Relaxed structures from a DFT study of these cases:
- an N vacancy with added 2 H near the interface of pseudomorphic Al0.25Ga0.75N on GaN(0001)
- an N vacancy near the interface of pseudomorphic Al0.25Ga0.75N on GaN(0001)

They can include metastable forms and reference structures, such as a clean host or a free molecule. Learned potentials proposed many of the starting structures, and made any amorphous part.

A periodic cell (Al20Ga140H2N159, charge +3), relaxed in HSE06:
321
Lattice="12.7344 0 0 0 11.0283 0 0 0 25.7721" pbc="T T T"
N 3.18 1.842 0.696
N 6.371 1.838 0.707
N 9.547 1.84 0.67
N 12.724 1.838 0.709
N 1.589 4.593 0.745
N 4.771 4.593 0.742
N 7.959 4.598 0.709
N 11.136 4.598 0.711
N 3.18 7.361 0.71
N 6.371 7.355 0.666
N 9.548 7.356 0.716
N 12.725 7.355 0.668
N 1.589 10.102 0.711
N 4.772 10.102 0.71
N 7.96 10.109 0.714
N 11.135 10.109 0.715
Ga 1.577 0.911 1.306
Ga 4.784 0.911 1.306
Ga 7.965 0.919 1.325
Ga 11.128 0.919 1.325
Ga 3.181 3.672 1.336
Ga 6.382 3.669 1.319
Ga 9.546 3.671 1.323
Ga 12.713 3.669 1.321
Ga 7.954 6.437 1.325
Ga 11.14 6.438 1.326
Ga 1.58 6.456 1.308
Ga 4.781 6.456 1.306
Ga 3.181 9.195 1.337
Ga 6.37 9.186 1.324
Ga 9.547 9.19 1.34
Ga 12.725 9.187 1.324
N 1.565 0.901 3.273
N 4.794 0.902 3.272
N 7.959 0.92 3.292
N 11.132 0.92 3.293
N 6.391 3.666 3.28
N 9.545 3.672 3.292
N 12.702 3.666 3.286
N 7.954 6.433 3.293
N 11.138 6.434 3.296
N 1.579 6.468 3.278
N 4.779 6.468 3.273
N 3.18 9.196 3.303
N 6.371 9.191 3.291
N 9.546 9.191 3.301
N 12.722 9.191 3.293
N 3.178 3.676 3.413
Ga 3.18 1.735 3.835
Ga 1.502 4.648 3.83
Ga 4.86 4.649 3.831
Ga 6.373 1.833 3.914
Ga 9.545 1.838 3.921
Ga 12.719 1.83 3.912
Ga 7.97 4.599 3.919
Ga 11.118 4.599 3.917
Ga 3.182 7.363 3.912
Ga 6.379 7.367 3.922
Ga 9.544 7.355 3.918
Ga 12.713 7.367 3.92
Ga 1.577 10.095 3.918
Ga 4.784 10.097 3.918
Ga 7.959 10.113 3.918
Ga 11.132 10.112 3.918
Ga 3.182 3.675 5.747
N 3.179 1.798 5.839
N 4.805 4.618 5.837
N 6.359 1.841 5.883
N 9.544 1.84 5.887
N 12.732 1.838 5.886
N 1.553 4.617 5.851
N 7.951 4.596 5.887
N 11.135 4.596 5.889
N 3.181 7.352 5.887
N 6.361 7.353 5.888
N 9.544 7.353 5.885
N 12.729 7.355 5.892
N 1.587 10.112 5.887
N 4.772 10.113 5.887
N 7.954 10.112 5.885
N 11.137 10.111 5.886
Ga 1.58 0.916 6.509
Ga 4.782 0.918 6.511
Ga 7.955 0.917 6.512
Ga 11.13 0.916 6.508
Ga 6.368 3.67 6.511
Ga 9.539 3.674 6.509
Ga 12.713 3.666 6.489
Ga 4.773 6.443 6.51
Ga 7.955 6.436 6.511
Ga 11.13 6.438 6.508
Ga 1.588 6.453 6.491
Ga 3.181 9.198 6.509
Ga 6.368 9.193 6.511
Ga 9.543 9.192 6.51
Ga 12.724 9.198 6.509
H 3.177 3.683 7.762
N 1.593 0.922 8.48
N 4.766 0.925 8.479
N 7.95 0.923 8.476
N 11.139 0.923 8.475
N 6.353 3.679 8.481
N 9.542 3.674 8.474
N 12.721 3.674 8.491
N 1.585 6.441 8.491
N 4.771 6.429 8.48
N 7.953 6.434 8.475
N 11.136 6.435 8.476
N 3.179 9.189 8.48
N 6.364 9.192 8.474
N 9.545 9.192 8.476
N 12.729 9.197 8.475
N 3.164 3.685 8.772
Ga 1.514 4.637 9.03
Ga 6.367 1.836 9.116
Ga 9.542 1.837 9.105
Ga 12.726 1.819 9.102
Ga 7.96 4.601 9.102
Ga 11.109 4.606 9.095
Ga 3.194 7.36 9.103
Ga 6.373 7.362 9.108
Ga 9.539 7.358 9.109
Ga 12.707 7.371 9.094
Ga 1.583 10.101 9.11
Ga 4.782 10.103 9.103
Ga 7.955 10.113 9.11
Ga 11.13 10.112 9.102
Ga 3.181 1.762 9.165
Ga 4.837 4.636 9.168
H 1.498 4.643 10.98
N 0.011 1.83 11.066
N 3.182 1.811 11.104
N 6.363 1.839 11.077
N 9.551 1.842 11.064
N 4.79 4.611 11.11
N 7.963 4.605 11.063
N 11.136 4.607 11.06
N 3.189 7.339 11.068
N 6.362 7.349 11.065
N 9.55 7.349 11.068
N 12.722 7.352 11.056
N 1.587 10.109 11.073
N 4.782 10.1 11.064
N 7.955 10.111 11.069
N 11.138 10.109 11.063
Ga 4.814 0.877 11.744
Ga 7.964 0.913 11.72
Ga 11.113 0.897 11.721
Ga 6.419 3.666 11.731
Ga 9.522 3.669 11.721
Ga 7.957 6.441 11.722
Ga 11.125 6.444 11.731
Ga 3.195 9.217 11.713
Ga 6.378 9.182 11.722
Ga 9.541 9.188 11.707
Ga 12.716 9.217 11.723
Ga 1.584 0.9 11.755
Ga 3.434 3.527 11.829
Ga 12.538 3.568 11.772
Ga 4.794 6.454 11.755
Ga 1.582 6.665 11.791
N 0.008 3.678 13.641
N 3.183 9.185 13.649
N 9.551 9.191 13.646
N 1.62 0.93 13.69
N 4.747 0.933 13.684
N 7.99 0.938 13.671
N 11.117 0.938 13.668
N 3.187 3.638 13.689
N 9.556 3.643 13.669
N 6.37 3.674 13.661
N 1.562 6.445 13.67
N 7.929 6.449 13.673
N 11.172 6.45 13.673
N 4.807 6.453 13.691
N 0 9.15 13.67
N 6.368 9.155 13.673
Ga -0.001 1.819 14.326
Al 3.183 1.808 14.32
Ga 6.376 1.835 14.319
Al 9.55 1.837 14.291
Ga 1.59 4.593 14.313
Ga 4.806 4.61 14.338
Ga 7.963 4.599 14.315
Ga 11.128 4.607 14.321
Ga 3.204 7.364 14.331
Al 6.378 7.359 14.3
Ga 9.544 7.36 14.308
Al 12.713 7.358 14.306
Ga 1.592 10.096 14.318
Ga 4.78 10.1 14.317
Ga 7.962 10.11 14.306
Ga 11.135 10.106 14.309
N 3.184 1.837 16.188
N 9.553 1.838 16.174
N 1.563 4.576 16.241
N 0.002 7.35 16.178
N 6.368 7.351 16.181
N 9.552 7.386 16.25
N 7.99 10.091 16.249
N 11.114 10.092 16.249
N 0.001 1.875 16.255
N 6.368 1.872 16.257
N 4.806 4.577 16.264
N 7.931 4.577 16.254
N 11.176 4.576 16.251
N 3.182 7.385 16.259
N 1.622 10.089 16.256
N 4.744 10.089 16.256
Ga 1.599 0.92 16.879
Ga 4.773 0.92 16.878
Ga 7.969 0.921 16.87
Ga 11.131 0.922 16.872
Al 0 3.676 16.869
Ga 3.185 3.665 16.879
Al 6.372 3.673 16.872
Ga 9.55 3.664 16.872
Ga 1.583 6.437 16.877
Ga 4.788 6.441 16.881
Ga 7.953 6.438 16.872
Ga 11.148 6.439 16.873
Al 3.184 9.191 16.873
Ga 6.37 9.181 16.872
Al 9.55 9.19 16.861
Ga 12.733 9.182 16.874
N 0.002 3.676 18.748
N 9.551 9.19 18.744
N 1.623 0.937 18.82
N 4.742 0.937 18.82
N 7.991 0.938 18.815
N 11.111 0.938 18.815
N 3.182 3.639 18.819
N 9.552 3.639 18.815
N 6.367 3.676 18.752
N 1.559 6.449 18.817
N 4.807 6.451 18.821
N 7.926 6.451 18.816
N 11.175 6.451 18.815
N 0 9.151 18.816
N 3.183 9.189 18.753
N 6.367 9.153 18.817
Ga -0.001 1.846 19.43
Al 3.183 1.837 19.429
Ga 6.368 1.845 19.43
Al 9.551 1.837 19.424
Ga 1.584 4.59 19.434
Ga 4.783 4.59 19.432
Ga 7.953 4.591 19.428
Ga 11.15 4.591 19.428
Al -0.001 7.351 19.426
Ga 3.183 7.359 19.432
Al 6.368 7.352 19.427
Ga 9.55 7.361 19.425
Ga 1.597 10.104 19.43
Ga 4.769 10.104 19.43
Ga 7.967 10.105 19.425
Ga 11.134 10.104 19.426
N 3.182 1.84 21.314
N 9.55 1.838 21.307
N 0 7.351 21.31
N 6.365 7.351 21.311
N -0.001 1.876 21.382
N 6.366 1.875 21.382
N 1.56 4.576 21.384
N 4.805 4.575 21.383
N 7.925 4.576 21.379
N 11.175 4.576 21.379
N 3.182 7.387 21.383
N 9.55 7.39 21.375
N 1.622 10.092 21.38
N 4.742 10.091 21.38
N 7.991 10.09 21.376
N 11.109 10.09 21.376
Ga 1.599 0.924 21.984
Ga 4.766 0.923 21.983
Ga 7.967 0.922 21.978
Ga 11.132 0.922 21.978
Ga 3.182 3.667 21.988
Al 6.366 3.676 21.984
Ga 9.55 3.666 21.978
Al 12.733 3.677 21.986
Ga 1.582 6.436 21.985
Ga 4.783 6.436 21.983
Ga 7.952 6.438 21.978
Ga 11.148 6.438 21.979
Al 3.182 9.19 21.98
Ga 6.367 9.182 21.978
Al 9.549 9.19 21.98
Ga 12.731 9.182 21.979
N 1.625 0.94 23.943
N 4.737 0.94 23.942
N 7.993 0.938 23.933
N 11.105 0.938 23.933
N 3.181 3.637 23.95
N 9.549 3.636 23.933
N -0.001 3.678 23.881
N 6.363 3.678 23.88
N 1.554 6.45 23.944
N 4.808 6.45 23.943
N 7.925 6.454 23.933
N 11.173 6.454 23.934
N 3.181 9.19 23.871
N 6.366 9.152 23.933
N 9.549 9.19 23.872
N 12.73 9.151 23.934
Al 3.181 1.839 24.548
Ga 6.369 1.841 24.522
Al 9.548 1.838 24.538
Ga 12.727 1.841 24.523
Ga 1.586 4.592 24.538
Ga 4.777 4.592 24.537
Ga 7.956 4.596 24.524
Ga 11.14 4.596 24.525
Ga 3.181 7.36 24.524
Al 6.37 7.354 24.535
Ga 9.548 7.359 24.529
Al 12.727 7.354 24.537
Ga 1.592 10.103 24.524
Ga 4.77 10.103 24.524
Ga 7.962 10.107 24.528
Ga 11.134 10.107 24.528

A periodic cell (Al20Ga140H2N159, charge +3), relaxed in HSE06:
321
Lattice="12.7344 0 0 0 11.0283 0 0 0 25.7721" pbc="T T T"
N 0.004 1.848 0.731
N 3.192 1.842 0.671
N 6.375 1.843 0.705
N 9.552 1.84 0.664
N 1.594 4.597 0.74
N 4.784 4.597 0.714
N 7.962 4.6 0.706
N 11.153 4.595 0.731
N 0.006 7.358 0.672
N 3.189 7.359 0.714
N 6.375 7.357 0.662
N 9.552 7.36 0.706
N 1.599 10.11 0.705
N 4.782 10.111 0.705
N 7.966 10.112 0.708
N 11.143 10.111 0.707
Ga 1.607 0.918 1.305
Ga 4.785 0.921 1.312
Ga 7.966 0.922 1.318
Ga 11.132 0.92 1.31
Ga 0.004 3.68 1.343
Ga 3.2 3.671 1.314
Ga 6.379 3.676 1.324
Ga 9.546 3.67 1.309
Ga 4.792 6.443 1.309
Ga 7.958 6.44 1.317
Ga 11.145 6.449 1.306
Ga 1.594 6.45 1.314
Ga 0.003 9.196 1.312
Ga 3.193 9.2 1.324
Ga 6.374 9.188 1.317
Ga 9.552 9.195 1.33
N 1.608 0.912 3.276
N 4.79 0.922 3.277
N 7.967 0.924 3.286
N 11.135 0.918 3.28
N 3.203 3.675 3.308
N 6.383 3.675 3.286
N 9.547 3.673 3.279
N 4.793 6.443 3.275
N 7.964 6.437 3.285
N 1.6 6.452 3.309
N 11.141 6.453 3.276
N 0.004 9.203 3.28
N 3.195 9.204 3.285
N 6.377 9.193 3.283
N 9.553 9.197 3.293
N 0.012 3.684 3.382
Ga 1.64 4.623 3.846
Ga 0.006 1.782 3.86
Ga 3.201 1.817 3.89
Ga 6.378 1.84 3.909
Ga 9.549 1.839 3.913
Ga 4.813 4.612 3.886
Ga 7.962 4.603 3.908
Ga 11.097 4.631 3.86
Ga 3.219 7.375 3.885
Ga 6.381 7.362 3.911
Ga 9.544 7.366 3.909
Ga 12.722 7.375 3.89
Ga 1.602 10.103 3.907
Ga 4.793 10.115 3.905
Ga 7.962 10.117 3.911
Ga 11.14 10.108 3.909
N 4.821 4.613 5.849
N 3.221 7.381 5.849
N 0.007 1.808 5.87
N 3.199 1.804 5.853
N 6.377 1.845 5.877
N 9.557 1.846 5.88
N 7.976 4.604 5.876
N 11.123 4.619 5.869
N 6.38 7.358 5.876
N 9.555 7.359 5.877
N 12.712 7.383 5.854
N 1.598 10.109 5.878
N 4.793 10.113 5.872
N 7.965 10.117 5.877
N 11.141 10.12 5.878
N 1.622 4.613 6.044
Ga 12.711 3.663 6.051
Ga 3.316 3.611 6.418
Ga 1.601 6.58 6.417
Ga 1.613 0.907 6.506
Ga 4.805 0.905 6.507
Ga 7.962 0.919 6.509
Ga 11.124 0.913 6.51
Ga 6.399 3.678 6.505
Ga 9.539 3.671 6.51
Ga 4.797 6.445 6.499
Ga 7.966 6.44 6.507
Ga 11.137 6.46 6.507
Ga 3.207 9.214 6.504
Ga 6.38 9.193 6.507
Ga 9.547 9.197 6.506
Ga 12.728 9.218 6.508
Ga 1.664 4.637 8.3
N 3.244 3.649 8.407
N 1.6 6.501 8.408
N 1.595 0.915 8.468
N 4.774 0.923 8.47
N 7.961 0.923 8.471
N 11.14 0.921 8.472
N 6.372 3.678 8.469
N 9.554 3.675 8.472
N 4.777 6.434 8.461
N 7.962 6.435 8.469
N 11.143 6.439 8.469
N 0 9.19 8.472
N 3.191 9.195 8.469
N 6.369 9.193 8.468
N 9.548 9.194 8.47
N 0.06 3.71 8.801
Ga -0.001 1.745 9.126
Ga 3.187 1.83 9.099
Ga 6.369 1.838 9.107
Ga 9.542 1.835 9.116
Ga 4.794 4.607 9.096
Ga 7.95 4.604 9.105
Ga 11.063 4.642 9.126
Ga 3.206 7.363 9.096
Ga 6.373 7.36 9.103
Ga 9.538 7.365 9.111
Ga 12.729 7.355 9.1
Ga 1.599 10.095 9.108
Ga 4.786 10.113 9.106
Ga 7.955 10.114 9.109
Ga 11.135 10.097 9.106
H 0.342 3.873 9.771
N 6.356 1.839 11.064
N 9.546 1.835 11.069
N 12.725 1.815 11.088
N 3.152 1.862 11.054
N 4.752 4.604 11.054
N 7.944 4.602 11.061
N 11.121 4.599 11.088
N 0.008 7.315 11.055
N 3.179 7.336 11.055
N 9.553 7.341 11.066
N 6.361 7.353 11.056
N 1.585 10.108 11.066
N 4.769 10.114 11.062
N 7.953 10.109 11.065
N 11.142 10.088 11.062
H 1.714 4.667 11.338
Ga 1.594 0.903 11.743
Ga 4.776 0.914 11.717
Ga 7.945 0.912 11.719
Ga 11.098 0.869 11.735
Ga 6.366 3.672 11.705
Ga 9.488 3.662 11.735
Ga 4.786 6.442 11.722
Ga 7.949 6.44 11.719
Ga 11.13 6.444 11.745
Ga 3.188 9.202 11.706
Ga 6.364 9.189 11.715
Ga 9.535 9.18 11.707
Ga 12.731 9.188 11.721
Ga 3.284 3.627 11.773
Ga 1.602 6.548 11.775
Ga 12.459 3.516 11.87
N 6.355 3.676 13.641
N 3.178 9.183 13.642
N 9.544 9.188 13.645
N 1.616 0.93 13.682
N 4.733 0.938 13.664
N 7.981 0.937 13.668
N 11.107 0.93 13.678
N 3.172 3.641 13.677
N 9.543 3.639 13.678
N 12.718 3.666 13.7
N 1.557 6.442 13.678
N 4.8 6.448 13.668
N 7.923 6.448 13.668
N 11.167 6.448 13.683
N 12.73 9.145 13.667
N 6.36 9.155 13.666
Al 3.178 1.823 14.304
Ga 6.36 1.838 14.303
Al 9.538 1.832 14.297
Ga 12.73 1.798 14.347
Ga 1.59 4.594 14.325
Ga 4.785 4.603 14.318
Ga 7.942 4.597 14.309
Ga 11.106 4.611 14.347
Ga 3.196 7.358 14.319
Al 6.365 7.355 14.286
Ga 9.536 7.358 14.309
Al 12.719 7.353 14.306
Ga 1.591 10.094 14.311
Ga 4.771 10.106 14.301
Ga 7.953 10.108 14.302
Ga 11.131 10.095 14.31
N 3.177 1.838 16.179
N 9.547 1.836 16.178
N 6.361 1.872 16.245
N 7.922 4.576 16.25
N 12.731 7.349 16.181
N 6.362 7.35 16.171
N 4.739 10.091 16.244
N 7.985 10.09 16.246
N 12.73 1.867 16.269
N 1.555 4.575 16.252
N 4.799 4.576 16.252
N 11.165 4.577 16.269
N 3.179 7.384 16.252
N 9.546 7.385 16.251
N 1.618 10.088 16.251
N 11.109 10.088 16.251
Ga 1.599 0.917 16.878
Ga 4.766 0.92 16.866
Ga 7.96 0.92 16.864
Ga 11.124 0.917 16.876
Ga 3.18 3.664 16.874
Al 6.362 3.673 16.862
Ga 9.538 3.662 16.876
Al 12.728 3.673 16.873
Ga 1.58 6.437 16.875
Ga 4.782 6.438 16.87
Ga 7.945 6.437 16.866
Ga 11.143 6.442 16.878
Al 3.181 9.19 16.863
Ga 6.363 9.181 16.861
Al 9.544 9.189 16.861
Ga 12.73 9.18 16.873
N 6.363 3.676 18.745
N 3.181 9.189 18.745
N 9.549 9.19 18.744
N 1.622 0.936 18.82
N 4.74 0.937 18.812
N 7.988 0.938 18.811
N 11.107 0.936 18.819
N 3.18 3.639 18.817
N 9.547 3.638 18.818
N 12.732 3.676 18.752
N 1.557 6.45 18.817
N 4.805 6.451 18.814
N 7.924 6.451 18.812
N 11.173 6.452 18.82
N 6.364 9.152 18.809
N 12.732 9.152 18.817
Al 3.183 1.837 19.425
Ga 6.365 1.845 19.422
Al 9.547 1.837 19.424
Ga 12.732 1.845 19.428
Ga 1.583 4.59 19.43
Ga 4.78 4.591 19.425
Ga 7.948 4.591 19.424
Ga 11.146 4.591 19.428
Ga 3.182 7.36 19.425
Al 6.365 7.353 19.419
Ga 9.547 7.361 19.424
Al 12.733 7.352 19.426
Ga 1.598 10.103 19.427
Ga 4.767 10.105 19.421
Ga 7.963 10.105 19.419
Ga 11.132 10.103 19.426
N 3.183 1.84 21.31
N 9.552 1.839 21.309
N 0.001 7.352 21.312
N 6.367 7.353 21.304
N 0 1.877 21.381
N 6.367 1.876 21.374
N 1.56 4.577 21.382
N 4.806 4.577 21.377
N 7.927 4.577 21.376
N 11.176 4.577 21.381
N 3.183 7.389 21.378
N 9.552 7.39 21.376
N 1.624 10.092 21.379
N 4.743 10.092 21.373
N 7.991 10.091 21.371
N 11.111 10.092 21.377
Ga 1.599 0.925 21.979
Ga 4.769 0.924 21.974
Ga 7.966 0.923 21.973
Ga 11.136 0.924 21.978
Al 0 3.677 21.983
Ga 3.184 3.669 21.98
Al 6.367 3.677 21.976
Ga 9.551 3.668 21.977
Ga 1.585 6.438 21.981
Ga 4.784 6.439 21.975
Ga 7.951 6.439 21.973
Ga 11.15 6.438 21.979
Ga 0 9.182 21.976
Al 3.185 9.191 21.976
Ga 6.368 9.183 21.972
Al 9.55 9.192 21.975
N 1.627 0.943 23.94
N 4.744 0.941 23.932
N 7.996 0.941 23.929
N 11.113 0.942 23.938
N 3.184 3.641 23.941
N 9.555 3.64 23.937
N 0.004 3.679 23.882
N 6.369 3.678 23.869
N 1.561 6.452 23.942
N 4.812 6.455 23.934
N 7.927 6.456 23.929
N 11.179 6.454 23.94
N 0.002 9.152 23.934
N 3.187 9.192 23.87
N 6.37 9.154 23.928
N 9.552 9.193 23.868
Ga 0.002 1.846 24.53
Al 3.189 1.84 24.534
Ga 6.372 1.844 24.519
Al 9.551 1.839 24.531
Ga 1.591 4.595 24.533
Ga 4.785 4.596 24.523
Ga 7.957 4.597 24.519
Ga 11.149 4.594 24.529
Al 0.003 7.355 24.535
Ga 3.188 7.36 24.523
Al 6.372 7.356 24.53
Ga 9.55 7.361 24.519
Ga 1.599 10.107 24.518
Ga 4.777 10.109 24.519
Ga 7.965 10.11 24.521
Ga 11.139 10.108 24.52

A periodic cell (Al20Ga140H2N159, charge +2, net moment 1 μB), relaxed in HSE06:
321
Lattice="12.7344 0 0 0 11.0283 0 0 0 25.7721" pbc="T T T"
N 3.178 1.84 0.69
N 6.367 1.836 0.705
N 9.543 1.837 0.666
N 12.72 1.834 0.705
N 1.585 4.591 0.738
N 4.768 4.592 0.737
N 7.953 4.596 0.706
N 11.131 4.596 0.707
N 3.177 7.359 0.707
N 6.367 7.354 0.665
N 9.543 7.354 0.713
N 12.722 7.353 0.663
N 1.586 10.099 0.707
N 4.769 10.1 0.708
N 7.956 10.107 0.713
N 11.132 10.105 0.711
Ga 1.575 0.908 1.303
Ga 4.78 0.909 1.307
Ga 7.96 0.917 1.327
Ga 11.123 0.915 1.323
Ga 3.176 3.669 1.335
Ga 6.376 3.667 1.321
Ga 9.54 3.668 1.321
Ga 12.709 3.667 1.318
Ga 7.95 6.435 1.327
Ga 11.136 6.437 1.323
Ga 1.577 6.453 1.307
Ga 4.777 6.452 1.309
Ga 3.177 9.192 1.339
Ga 6.365 9.184 1.327
Ga 9.543 9.188 1.342
Ga 12.722 9.184 1.324
N 1.562 0.895 3.265
N 4.787 0.898 3.27
N 7.951 0.917 3.291
N 11.123 0.912 3.286
N 6.38 3.663 3.279
N 9.534 3.667 3.285
N 12.693 3.661 3.279
N 7.947 6.43 3.292
N 11.132 6.433 3.288
N 1.574 6.463 3.273
N 4.773 6.462 3.273
N 3.175 9.192 3.302
N 6.364 9.187 3.292
N 9.539 9.186 3.3
N 12.717 9.187 3.289
N 3.171 3.671 3.394
Ga 3.173 1.735 3.836
Ga 1.498 4.641 3.829
Ga 4.845 4.642 3.838
Ga 6.364 1.83 3.92
Ga 9.538 1.833 3.922
Ga 12.713 1.82 3.904
Ga 7.96 4.595 3.922
Ga 11.107 4.598 3.908
Ga 3.175 7.357 3.918
Ga 6.371 7.362 3.928
Ga 9.539 7.351 3.923
Ga 12.709 7.362 3.923
Ga 1.572 10.091 3.923
Ga 4.776 10.094 3.925
Ga 7.952 10.109 3.924
Ga 11.127 10.105 3.922
N 3.169 1.791 5.832
Ga 3.165 3.666 5.776
N 1.537 4.608 5.837
N 4.788 4.612 5.838
N 6.348 1.838 5.885
N 9.535 1.833 5.883
N 12.721 1.817 5.864
N 7.935 4.592 5.885
N 11.112 4.596 5.868
N 3.173 7.346 5.886
N 9.537 7.348 5.885
N 12.724 7.347 5.888
N 6.353 7.35 5.89
N 1.58 10.104 5.888
N 4.764 10.111 5.89
N 7.946 10.108 5.886
N 11.131 10.099 5.885
Ga 1.571 0.911 6.516
Ga 4.77 0.917 6.525
Ga 7.945 0.914 6.519
Ga 11.12 0.905 6.51
Ga 12.684 3.65 6.46
Ga 6.354 3.668 6.522
Ga 9.525 3.67 6.509
Ga 1.581 6.442 6.503
Ga 4.764 6.439 6.522
Ga 7.947 6.431 6.52
Ga 11.126 6.431 6.514
Ga 3.174 9.192 6.52
Ga 6.359 9.191 6.522
Ga 9.536 9.185 6.518
Ga 12.72 9.187 6.522
H 3.175 3.757 7.771
N 12.661 3.638 8.409
N 1.589 0.923 8.479
N 4.748 0.935 8.488
N 7.937 0.92 8.478
N 11.123 0.903 8.47
N 6.335 3.681 8.484
N 9.518 3.667 8.468
N 1.582 6.419 8.485
N 4.769 6.431 8.483
N 7.949 6.433 8.479
N 11.138 6.429 8.478
N 3.175 9.185 8.483
N 6.356 9.197 8.48
N 9.539 9.185 8.48
N 12.73 9.182 8.486
N 3.137 3.708 8.778
Ga 1.435 4.602 9.03
Ga 6.355 1.84 9.127
Ga 9.534 1.83 9.109
Ga 12.709 1.811 9.093
Ga 7.944 4.598 9.114
Ga 11.092 4.592 9.09
Ga 3.185 7.351 9.12
Ga 6.369 7.366 9.119
Ga 9.542 7.35 9.117
Ga 12.723 7.351 9.123
Ga 1.583 10.104 9.12
Ga 4.77 10.113 9.12
Ga 7.951 10.112 9.118
Ga 11.131 10.097 9.113
Ga 3.166 1.794 9.19
Ga 4.822 4.641 9.2
H 1.078 4.45 10.697
N 6.367 1.847 11.083
N 9.552 1.833 11.065
N 12.728 1.815 11.055
N 3.167 1.897 11.128
N 4.831 4.63 11.126
N 7.964 4.606 11.071
N 11.103 4.6 11.053
N 0.056 7.302 11.083
N 9.57 7.347 11.073
N 3.224 7.375 11.075
N 6.384 7.371 11.072
N 1.597 10.124 11.079
N 4.783 10.14 11.077
N 7.965 10.114 11.073
N 11.157 10.088 11.071
Ga 1.592 0.928 11.748
Ga 4.784 0.939 11.748
Ga 7.961 0.917 11.723
Ga 11.123 0.889 11.717
Ga 12.575 3.594 11.706
Ga 6.408 3.675 11.741
Ga 9.523 3.666 11.72
Ga 7.97 6.443 11.723
Ga 11.155 6.434 11.726
Ga 0.015 9.182 11.726
Ga 3.201 9.228 11.719
Ga 6.377 9.205 11.724
Ga 9.552 9.185 11.709
Ga 3.292 3.722 11.834
Ga 1.681 6.524 11.818
Ga 4.813 6.466 11.756
N 0.028 3.691 13.607
N 1.63 0.941 13.691
N 4.757 0.942 13.693
N 7.998 0.942 13.677
N 11.124 0.943 13.669
N 9.566 3.645 13.672
N 6.387 3.681 13.675
N 1.58 6.472 13.728
N 4.822 6.464 13.701
N 7.941 6.455 13.678
N 11.186 6.455 13.675
N 0.01 9.158 13.676
N 3.195 9.199 13.659
N 6.377 9.164 13.679
N 9.56 9.195 13.651
N 3.219 3.641 13.75
Ga 0.01 1.839 14.305
Al 3.198 1.826 14.319
Ga 6.383 1.843 14.32
Al 9.559 1.841 14.287
Ga 1.613 4.602 14.312
Ga 4.817 4.614 14.345
Ga 7.977 4.603 14.315
Ga 11.152 4.606 14.302
Ga 3.217 7.377 14.341
Al 6.388 7.365 14.299
Ga 9.559 7.361 14.304
Al 12.731 7.366 14.308
Ga 1.601 10.108 14.315
Ga 4.789 10.114 14.315
Ga 7.971 10.115 14.305
Ga 11.148 10.112 14.303
N 3.192 1.837 16.198
N 9.56 1.843 16.175
N 0.008 1.883 16.247
N 11.187 4.58 16.244
N 0.006 7.358 16.188
N 6.38 7.359 16.186
N 11.122 10.098 16.25
N 6.377 1.877 16.264
N 1.567 4.581 16.253
N 4.821 4.587 16.279
N 7.942 4.583 16.259
N 3.196 7.395 16.276
N 9.562 7.391 16.252
N 1.629 10.096 16.259
N 4.754 10.096 16.261
N 7.998 10.097 16.253
Ga 1.604 0.927 16.872
Ga 4.78 0.925 16.876
Ga 7.977 0.926 16.866
Ga 11.142 0.928 16.862
Al 0.009 3.681 16.865
Ga 3.193 3.671 16.872
Al 6.382 3.679 16.872
Ga 9.562 3.67 16.864
Ga 1.591 6.442 16.871
Ga 4.799 6.447 16.883
Ga 7.963 6.443 16.869
Ga 11.156 6.441 16.867
Ga 0.006 9.188 16.87
Al 3.192 9.2 16.873
Ga 6.378 9.188 16.869
Al 9.559 9.195 16.857
N 0.006 3.679 18.749
N 9.557 9.193 18.744
N 1.627 0.942 18.82
N 4.749 0.941 18.824
N 7.998 0.941 18.816
N 11.117 0.942 18.812
N 3.188 3.643 18.821
N 9.559 3.642 18.814
N 6.375 3.679 18.756
N 1.565 6.454 18.819
N 4.814 6.456 18.828
N 7.933 6.455 18.818
N 11.18 6.453 18.815
N 0.005 9.156 18.818
N 3.188 9.195 18.757
N 6.373 9.157 18.819
Ga 0.004 1.849 19.426
Al 3.188 1.841 19.424
Ga 6.374 1.848 19.427
Al 9.557 1.841 19.418
Ga 1.59 4.594 19.427
Ga 4.788 4.594 19.427
Ga 7.96 4.595 19.424
Ga 11.155 4.594 19.424
Al 0.004 7.354 19.421
Ga 3.188 7.363 19.428
Al 6.374 7.356 19.426
Ga 9.556 7.364 19.421
Ga 1.602 10.11 19.426
Ga 4.775 10.109 19.427
Ga 7.973 10.108 19.421
Ga 11.139 10.109 19.42
N 3.185 1.841 21.312
N 9.553 1.84 21.305
N 0.002 7.353 21.308
N 6.369 7.354 21.312
N 0.001 1.877 21.381
N 6.369 1.877 21.382
N 1.561 4.577 21.382
N 4.808 4.577 21.383
N 7.929 4.578 21.378
N 11.177 4.578 21.378
N 3.184 7.389 21.382
N 9.553 7.392 21.375
N 1.624 10.094 21.38
N 4.745 10.093 21.381
N 7.993 10.092 21.375
N 11.111 10.092 21.374
Ga 1.601 0.925 21.98
Ga 4.768 0.925 21.98
Ga 7.969 0.923 21.974
Ga 11.134 0.924 21.974
Al 0.001 3.678 21.981
Ga 3.185 3.669 21.983
Al 6.368 3.678 21.981
Ga 9.552 3.668 21.975
Ga 1.584 6.438 21.98
Ga 4.785 6.438 21.98
Ga 7.954 6.439 21.975
Ga 11.15 6.44 21.975
Ga -0.001 9.183 21.974
Al 3.184 9.192 21.977
Ga 6.37 9.184 21.976
Al 9.552 9.192 21.977
N 1.625 0.939 23.94
N 4.737 0.939 23.94
N 7.992 0.937 23.931
N 11.104 0.937 23.931
N 3.18 3.637 23.946
N 9.548 3.635 23.931
N 6.362 3.678 23.877
N 12.733 3.678 23.878
N 1.554 6.45 23.941
N 4.808 6.451 23.941
N 7.924 6.454 23.931
N 11.172 6.454 23.931
N 3.181 9.19 23.869
N 6.366 9.151 23.933
N 9.548 9.19 23.87
N 12.73 9.151 23.93
Al 3.181 1.839 24.545
Ga 6.368 1.841 24.52
Al 9.547 1.837 24.535
Ga 12.727 1.84 24.52
Ga 1.585 4.592 24.535
Ga 4.776 4.592 24.535
Ga 7.955 4.595 24.522
Ga 11.139 4.595 24.522
Ga 3.181 7.36 24.522
Al 6.369 7.354 24.535
Ga 9.547 7.359 24.527
Al 12.727 7.353 24.533
Ga 1.592 10.102 24.522
Ga 4.769 10.103 24.523
Ga 7.962 10.107 24.528
Ga 11.134 10.106 24.526
